DFT results

PBE0-D3(BJ)//ωB97X-D3(BJ) run on gas-phase reaction Ru(EtCp)(dmpd) + C6H5OH → Ru(OC6H5)(EtCp) + Hdmpd, second reactant: a molecular model of a phenolic hydroxyl; surface modeled: an oxidised carbon mask, or a resist; Hdmpd: 2,4-dimethyl-1,3-pentadiene, dmpd: 2,4-dimethylpentadienyl (remark: not checked against measurements; the new group bends back onto the metal, which a surface may not allow) finished: H(products) − H(reactants) at 298 K = 145.8 kJ mol⁻¹
r2SCAN + transition-state theory with a kT/h prefactor run on N vacancy near the SiO2/GaN interface, polar faces of GaN, 1.3 Å into the GaN from interface 1, the Ga face, (0001), of GaN against SiO2, total charge +1, reaction: the N vacancy + H2 → 2 H on its cations (remark: one path at one site in one model; not checked against measurements) finished: log10 of the ZPE-corrected forward rate constant in s⁻¹ at 125 °C = -2.8, log10 of the ZPE-corrected forward rate constant in s⁻¹ at 400 °C = 3.9, log10(k_rev/s⁻¹) with zero-point energy correction at 125 °C = -10.8, log10(k_rev/s⁻¹) with zero-point energy correction at 400 °C = -0.9
PBE0-D3(BJ)//ωB97X-D3(BJ) run on the gas-phase dissociative ionization e⁻ + NiClBr → NiCl⁺ + Br + 2 e⁻ (remark: not checked against measurements) finished: thermodynamic threshold energy at 0 K = 12.42 eV
RPBE//rev-vdW-DF2 run on reaction cod* + O* → cyclo[CCH2CH2CHCHCH2CH2CH]* + OH* on Ir(211), cod: 1,5-cyclooctadiene finished: activation energy relative to the separately adsorbed reactants = 1.55 eV
RPBE on r2SCAN geometries run on cubic RhAl (Pm-3m, no. 221), slip by 1/2[1-11] on the (110) plane, under 3% tensile strain along the plane's normal, counting the work against that constant stress (remark: not checked against measurements; the energy rises all the way to the end) finished: γ_usf with in-plane atomic positions held fixed and relaxation along the plane normal = 774 mJ/m²
LAK on r2SCAN geometries run on a-Ga-Zn-O (cation ratio Ga:Zn = 2:1), O atom (bonded to 3 Ga; 3.60 Å from the defect) at interstitial H (charge +1; as a hydroxyl; nearest metals Ga at 2.2 Å, Ga at 2.3 Å, Ga at 2.6 Å, Ga at 2.8 Å and Ga at 3.4 Å) (remark: such values missed their lab check; a learned potential made the glass) finished: ¹⁷O quadrupolar coupling constant C_Q = 4.36 MHz
HISS run on hexagonal La2O3 (P-3m1), Zr on La's site, net spin 0 μB at charge +1 and 1 μB at charge 0, in a metastable form at charge +1 (remark: this method missed its lab check) finished: transition level ε(+/0) measured from the VBM = 5.40 eV, transition level ε(+/0) measured down from the CBM = 0.49 eV
harmonic transition-state theory on RPBE//rev-vdW-DF2 run on the reaction cyclo[CH(SiH2)CHCHCHCH]* → cyclo[CH(SiH)CHCHCHCH]* + H* on Ni-terminated δ-Ni2Si(100) (axes b < a < c) finished: log10 of the forward rate constant in s⁻¹ at 200 °C = 11.5, log10 of the forward rate constant in s⁻¹ at 300 °C = 11.9, log10 of the forward rate constant in s⁻¹ at 400 °C = 12.1, base-10 logarithm of the per-site reverse rate constant in s⁻¹ at 300 °C and unit coverages = 11.7
r2SCAN run on amorphous form of InGaZnO4, O atom (bonded to 2 In and 1 Ga; 3.31 Å from the defect) at an O vacancy holding one H (charge -1; as H on metal; the missing O was bonded to 2 In and 1 Zn; nearest metals In at 1.9 Å, Zn at 2.2 Å, In at 2.2 Å, Ga at 3.3 Å and Ga at 3.6 Å) (remark: not checked against measurements; a learned potential made the glass; it may ionize in a larger cell; metals trap two of the electrons, and in HSE06 such forms are almost never as stable as charge +1; includes a lasting rearrangement of the glass; without the cell's charged background, about 0.2 eV higher per unit of positive charge; with the core hole its sign may differ) finished: initial-state O 1s core-level binding energy shift relative to the O average in the defect-free film = -0.42 eV, O 1s binding energy shift without final-state effects, relative to the same atom in the absence of the defect = 0.07 eV
transition-state theory on r2SCAN-D4//PBE0-D3(BJ) run on gas-phase reaction BiEt3 + NH3 → BiEt2(NH2) + C2H6 (remark: not checked against measurements; the barrier from the reactants' complex may be much higher) finished: log10 of the effective first-order rate constant in s⁻¹ for 100 Pa of coreactant at 200 °C = -15.7, log10 of the effective first-order rate constant in s⁻¹ for 100 Pa of coreactant at 300 °C = -12.4, log10 of the effective first-order rate constant in s⁻¹ for 100 Pa of coreactant at 400 °C = -10.1
RPBE at r2SCAN's lattice run on corundum (Al2O3), P dopant on an Al site, charge 0, C3 symmetry finished: ⟨d(P–O)⟩ (defect P, 3 neighbors, 80-site cell, 1 k-point) = 1.796 Å
one-shot HSE06 on r2SCAN+rVV10 orbitals and geometries run on (110) slab in vacuum with 6 cation layers cleaved from bulk α-PbO2-type TiO2 (space group Pbcn), indexed on a 4.5 × 5.5 × 4.9 Å cell, bare (remark: this method missed its lab check; the k-mesh can miss a band edge) finished: ionisation potential from the bulk valence band maximum averaged over the two faces = 8.18 eV
optB88-vdW on rev-vdW-DF2 geometries run on unmodified molybdenum (110), ordered monolayer of the phosphonic acid C12H27O3P (R-PO(OH)2 → RPO3H* + ½ H2, R = dodecyl), 4.77 molecules per nm², 1 per cell (remark: this kind of calculation missed its lab check; such changes were mostly too negative; noisy by about 0.05 eV) finished: Φ_coated − Φ_uncoated = -2.74 eV
scalar-relativistic MP2 run on isolated neutral Be–S atom pair, lowest electronic state found, relative to the separate atoms (remark: not checked against measurements) finished: V(r = 0.35 Å) = 515.9 eV, V(r = 0.4 Å) = 369.7 eV, V(r = 0.45 Å) = 269.5 eV, V(r = 0.5 Å) = 200.1 eV, V(r = 0.6 Å) = 117.0 eV, V(r = 0.7 Å) = 73.80 eV
RPBE run on lone Re ad-atom on W(211) (remark: the same calculation in r2SCAN+rVV10 missed its lab check on barriers) finished: hopping barrier along the easiest diffusion direction = 0.882 eV
scalar-relativistic ωB97M-V run on isolated neutral Fe–Ru atom pair, lowest electronic state found, classical scattering by the repulsive part of the potential, by centre-of-mass energy (remark: not checked against measurements) finished: transport cross section at 100 eV = 3.60 Å², transport cross section at 300 eV = 2.36 Å², transport cross section at 1000 eV = 1.36 Å², transport cross section at 3000 eV = 0.730 Å²